Computed values

optB88-vdW//rev-vdW-DF2 gives the reaction Ru(acac)2(CO)2* → Ru(acac)2(CO)* + CO* on Ru(0001) precovered with 5.7 NH per nm² (1.59 nm² cell, acac: acetylacetonate) (remark: the same calculation in rev-vdW-DF2 missed its lab check on clean surfaces' barriers) a reaction barrier measured from the adsorbed reactant of 0.22 eV.
PBEsol on HSE06 geometries predicts that the vacancy–sulfur complex (V_P–S_P) in indium phosphide (charge +1, spin 1/2, about C1 symmetry) (remark: this charge is never the stable one) has an integrated spin density summed over all In sites of 0.63 electrons, an integrated spin density summed over all P sites of 0.35 electrons and an integrated spin density summed over all S sites of 0.02 electrons.